compound	functional	total magnetic moment per atom [μB per atom]
L12 VPd3	BEEF-vdW	0.34